DFT results

According to GGA-PBEsol, the (11-20) surface of B2NP (R3m) (5.8 Å film) has a mean distance to the nearest neighbour of 1.573 Å, a distance between the film's outermost nuclei of 5.457 Å and a shortest distance between two atoms of 1.433 Å.
According to GGA-PBE, ordered Hf₀.₆Zr₀.₄(001) surface (C2/m) (film thickness 21.7 Å) has a mean distance to the nearest neighbour of 3.105 Å, a distance between the film's outermost nuclei of 21.03 Å and a shortest distance between two atoms of 2.988 Å.
According to LDA, zinc blende CdO(110) surface (film thickness 10.6 Å) has a mean distance to the nearest neighbour of 2.126 Å, a distance between the film's outermost nuclei of 8.933 Å and a shortest distance between two atoms of 2.059 Å.
According to GGA-PBE, Br1 Mo1 S1(001) surface (F4̄3m) (film thickness 15.1 Å) has a mean distance to the nearest neighbour of 2.479 Å, a distance between the film's outermost nuclei of 12.92 Å and a shortest distance between two atoms of 2.310 Å.
At the GGA-PBEsol level, the (10-10) surface of MgAl (R-3m) (6.1 Å film) shows a mean distance to the nearest neighbour of 2.854 Å, a distance between the film's outermost nuclei of 5.211 Å and a shortest distance between two atoms of 2.780 Å.
According to rev-vdW-DF2, a sheet of 2H-WTe₂ (2-layer slab) has a mean distance to the nearest neighbour of 2.733 Å and a height between the outermost atoms of 10.74 Å.
According to GGA-PBE, intermetallic Pt₂Al₃(101̄0) surface (P3̄m1) (film thickness 7.3 Å) has a mean distance to the nearest neighbour of 2.484 Å, a distance between the film's outermost nuclei of 5.873 Å and a shortest distance between two atoms of 2.445 Å.
At the GGA-PBE level, the (010) surface of HfWO4 (Cmmm) (7.0 Å film) shows a mean distance to the nearest neighbour of 1.981 Å, a distance between the film's outermost nuclei of 6.285 Å and a shortest distance between two atoms of 1.894 Å.
At the GGA-PBEsol level, the (110) surface of L10 NiFe (P4/mmm) (5.2 Å film) shows a mean distance to the nearest neighbour of 2.446 Å, a distance between the film's outermost nuclei of 3.470 Å and a shortest distance between two atoms of 2.435 Å.
At the r²SCAN level, the (111) surface of purple plague (AuAl₂) (film thickness 13.9 Å) shows a mean distance to the nearest neighbour of 2.576 Å, a distance between the film's outermost nuclei of 11.76 Å and a shortest distance between two atoms of 2.549 Å.
According to GGA-PBEsol, intermetallic Au₄Ag(001) surface (C2/m) (film thickness 12.3 Å) has a mean distance to the nearest neighbour of 2.818 Å, a distance between the film's outermost nuclei of 10.79 Å and a shortest distance between two atoms of 2.792 Å.
At the GGA-PBEsol level, C1 Ge6 Si1(112̄0) surface (P3m1) (film thickness 5.7 Å) shows a mean distance to the nearest neighbour of 2.232 Å, a distance between the film's outermost nuclei of 4.904 Å and a shortest distance between two atoms of 1.501 Å.
At the GGA-PBE level, the (10-10) surface of PtNiTe2 (P-3m1) (14.5 Å film) shows a mean distance to the nearest neighbour of 2.687 Å, a distance between the film's outermost nuclei of 13.06 Å and a shortest distance between two atoms of 2.638 Å.
According to GGA-PBE, the (112̄0) surface of HfZrVN₃ (hafnium zirconium vanadium nitride) (P3m1) (film thickness 7.9 Å) (remark: doubtful) has a mean distance to the nearest neighbour of 2.060 Å, a distance between the film's outermost nuclei of 6.330 Å and a shortest distance between two atoms of 1.904 Å.
At the GGA-PBE level, the (10-10) surface of 4H-ZnS (P63mc) (16.7 Å film) shows a mean distance to the nearest neighbour of 2.306 Å, a distance between the film's outermost nuclei of 15.96 Å and a shortest distance between two atoms of 2.183 Å.
According to GGA-PBE, Br4 F2 Mg3(100) surface (I4/mmm) (film thickness 11.8 Å) has a mean distance to the nearest neighbour of 2.273 Å, a distance between the film's outermost nuclei of 11.60 Å and a shortest distance between two atoms of 1.868 Å.
According to GGA-PBEsol, intermetallic RuNiAl₂(110) surface (P4/mmm) (film thickness 8.4 Å) has a mean distance to the nearest neighbour of 2.482 Å, a distance between the film's outermost nuclei of 6.322 Å and a shortest distance between two atoms of 2.417 Å.
At the GGA-PBEsol level, a sheet of Ga3Te2S shows a mean distance to the nearest neighbour of 2.465 Å, a height between the outermost atoms of 5.563 Å, a lattice constant a of 3.923 Å, a lattice constant b of 22.66 Å and a mean distance from S to its 3 nearest neighbours of 2.388 Å.
According to GGA-PBE, the (010) surface of TiSi (titanium silicide) (Cmmm) (film thickness 10.5 Å) has a mean distance to the nearest neighbour of 2.633 Å, a distance between the film's outermost nuclei of 8.575 Å and a shortest distance between two atoms of 2.632 Å.
According to rev-vdW-DF2, a sheet of PtPdS₄ (platinum palladium sulfide) (P2/m) (1 ML) has a mean distance to the nearest neighbour of 2.394 Å, a height between the outermost atoms of 2.514 Å, a lattice constant a of 3.535 Å and a lattice constant b of 6.122 Å.
According to LDA, ordered Hf₀.₅Zr₀.₅N(112̄0) surface (P6̄m2) (film thickness 9.4 Å) has a mean distance to the nearest neighbour of 2.159 Å, a distance between the film's outermost nuclei of 7.801 Å and a shortest distance between two atoms of 2.058 Å.
At the GGA-PBEsol level, ordered Sc₀.₅Ga₀.₅N(112̄0) surface (R3̄m) (film thickness 6.2 Å) shows a mean distance to the nearest neighbour of 1.981 Å, a distance between the film's outermost nuclei of 4.720 Å and a shortest distance between two atoms of 1.927 Å.
At the r²SCAN level, intermetallic TaWMo(010) surface (Amm2) (film thickness 4.5 Å) shows a mean distance to the nearest neighbour of 2.627 Å, a distance between the film's outermost nuclei of 2.320 Å and a shortest distance between two atoms of 2.516 Å.
At the GGA-PBEsol level, a (100) film of MnCoF₄ (manganese cobalt fluoride) (approximately 10 Å in thickness, {110}-oriented in the parent tetragonal frame, bromine in place of the outermost fluorine) shows a mean distance to the nearest neighbour of 2.093 Å, a height between the outermost atoms of 10.67 Å and a distance from a replaced site to the nearest atom of the rest of the film of 2.505 Å.
At the GGA-PBE level, a (110) film of intermetallic RuAl (about 11 Å thick, with silicon in place of the outermost aluminum) shows a mean distance to the nearest neighbour of 2.543 Å, a height between the outermost atoms of 8.461 Å and a distance from a replaced site to the nearest atom of the rest of the film of 2.465 Å.
At the GGA-PBE level, WC-type MoN(112̄0) surface (film thickness 8.6 Å) shows a mean distance to the nearest neighbour of 2.124 Å, a distance between the film's outermost nuclei of 7.064 Å and a shortest distance between two atoms of 2.084 Å.
At the LDA level, the (101) surface of Fe2B (I4/mcm) (4.7 Å film) shows a mean distance to the nearest neighbour of 2.024 Å, a distance between the film's outermost nuclei of 3.537 Å and a shortest distance between two atoms of 1.964 Å.
At the GGA-PBEsol level, the (110) surface of TaP (I41md) (7.0 Å film) shows a mean distance to the nearest neighbour of 2.443 Å, a distance between the film's outermost nuclei of 6.124 Å and a shortest distance between two atoms of 2.362 Å.
According to GGA-PBEsol, alpha-WP₂(100) surface (film thickness 7.4 Å) has a mean distance to the nearest neighbour of 2.411 Å, a distance between the film's outermost nuclei of 5.702 Å and a shortest distance between two atoms of 2.263 Å.
According to GGA-PBE, intermetallic Mo₄Ag(010) surface (Fmmm) (film thickness 6.6 Å) has a mean distance to the nearest neighbour of 2.659 Å, a distance between the film's outermost nuclei of 4.691 Å and a shortest distance between two atoms of 2.592 Å.
At the GGA-PBE level, ordered Ta₀.₅Nb₀.₅N(100) surface (Imm2) (film thickness 7.4 Å) shows a mean distance to the nearest neighbour of 2.148 Å, a distance between the film's outermost nuclei of 5.767 Å and a shortest distance between two atoms of 2.051 Å.
According to GGA-PBE, intermetallic NiPt(101̄0) surface (R3̄m) (film thickness 4.7 Å) has a mean distance to the nearest neighbour of 2.491 Å, a distance between the film's outermost nuclei of 4.284 Å and a shortest distance between two atoms of 2.446 Å.